DFT results

According to r2SCAN+rVV10, Y3Cu3Sb4 [I-43d] has a volume of 21.7 Å³ per atom.
At the DFT-r2SCAN level, Li2BaSiSe4 [I-42m] shows a formation energy of -1.43 eV per atom.